Computed values

Li2BeSiTe4 [#82] was studied in HISS, where its bulk modulus equals 35 GPa.